PBEsol+U gives trirutile NiO6Ta2 (no spin) an energy relative to the ferromagnetic start of 1997 meV per Ni atom. PBE gives NiPd (Pmmn, #59) (no spin) an energy relative to the ferromagnetic start of 89.22 meV per Ni atom. r2SCAN gives NiO4W (Cmmm, #65) (no spin) (remark: doubtful: it includes the strain energy of another functional's geometry) an energy relative to the ferromagnetic start of 797.0 meV per Ni atom. r2SCAN predicts that Ni3O6S (R3, #146) (no spin) (remark: doubtful: it includes the strain energy of another functional's geometry) has an energy relative to the ferromagnetic start of 920.4 meV per Ni atom. PBE gives Cl3Cs2I3Ni2 (Cm, #8) (no spin) an energy relative to the ferromagnetic start of 535.2 meV per Ni atom. PBEsol predicts that Ni6Pt (C2/m, #12) (no spin) has an energy relative to the ferromagnetic start of 45.03 meV per Ni atom. PBE gives Ni (Fm-3m) (spins alternating (001) planes) (remark: doubtful: it includes the strain energy of another functional's geometry) an energy relative to the ferromagnetic start of 55.41 meV per Ni atom. PBEsol+U gives spinel GeNi2O4 (spins alternating (001) planes) (remark: doubtful: it includes the strain energy of another functional's geometry) an energy relative to the ferromagnetic start of 8.88 meV per Ni atom. WC gives Ni3Pd2 (C2/m, #12) (no spin) an energy relative to the ferromagnetic start of 85.12 meV per Ni atom. PBE gives Ni2Pd (Immm, #71) (no spin) an energy relative to the ferromagnetic start of 75.84 meV per Ni atom. r2SCAN predicts that BiNiO3 (R3c) (no spin) (remark: doubtful: it includes the strain energy of another functional's geometry) has an energy relative to the ferromagnetic start of 294.7 meV per Ni atom. WC gives BaNi2PAs (P4mm) (no spin) (remark: doubtful: it includes the strain energy of another functional's geometry) an energy relative to the ferromagnetic start of 4.53 meV per Ni atom.